Within DFT (PBE), TaNi$_{3}$Cu$_{3}$Ga [Pmmm] (-2.4% [100] uniaxial strain) is found to have a density of electronic states g(E) within roughly 0.2 eV on either side of the Fermi level of 1.080 states/eV per atom, an energy relative to the unstrained structure of 1.403 meV atom⁻¹ and a uniaxial tensile stress (negative in compression) of -1.079 GPa.